{"compound": "Ta4VS8", "space_group": "Cm", "method": "PBEsol", "volume [Å3/atom]": 17.6}